DFT results

h-BN [P63/mmc], Si on B's site next to a vacancy of N, at the measured lattice, charge +1, spin 1/2, about C2 symmetry, nucleus: B with 3 N at 1.42 to 1.45 Å, 2.48 Å from the atom with the most spin, mean of 2 alike by hybrid DFT (HSE06) (remark: in a test radical the isotropic part was over 25% off the all-electron value) → isotropic ¹¹B hyperfine coupling a 7.48 MHz, axial ¹¹B hyperfine coupling b (A∥ = a + 2b) 1.16 MHz